Computed values

With r2SCAN+rVV10, we obtain for W on Zn's site in MgZnSe2 (space group P-4m2) (an ordered alloy) (remark: this charge state isn't settled) a distance from the W atom to its nearest neighbour, Se (charge +1) of 2.51 Å and a displacement of the W atom from the lattice site (charge +1) of 0.09 Å.